Simulation summary

r2SCAN+rVV10 predicts that LiIn2Ga2As3Se2 (I-4m2) has an Eb (hydrogenic donor) of 8.7 meV, an orbit radius of a donor electron in the hydrogenic model of 70.8 Å and an effective static dielectric constant seen by a point charge of 11.7. r2SCAN meta-GGA predicts that Ba1 C12 O8 Zr16 (R-3m) has a compression modulus of 121 GPa. r2SCAN meta-GGA predicts that Ir3 La5 Y1 (Cm) has a volumetric mass density of 7.68 g/cc, an E_hull (compound itself excluded from the hull) of 26 meV atom⁻¹, a cohesive energy Ec of 5.69 eV per atom and a density of states at the Fermi level of 0.87 per eV per atom. DFT (PBEsol) predicts that Fe3 Mn2 Sb4 (P42/m) has an average volume per atom of 17.6 Å³ per atom.